1. Pt2ZnGa2 in P4/mbm: PET-OMat-S (machine-learned potential) (remark: without LO-TO splitting) highest optical phonon frequency at Γ 220 1/cm
2. Sn$_2$Zr$_3$Se$_8$ in C2/m: GGA-PBEsol (remark: without LO-TO splitting) highest optical phonon frequency at Γ 240 1/cm